O dangling bond with two Hf back bonds close to the interface of amorphous HfO$_2$ on monolayer WS$_2$, in the amorphous HfO$_2$, 1.4 Å away from interface 2 by r2SCAN+rVV10 (remark: one site in one model; one charge is only metastable; the same calculation in HSE06 missed its lab check) -> (0/-1) charge transition level above the VBM of monolayer WS$_2$ -0.30 eV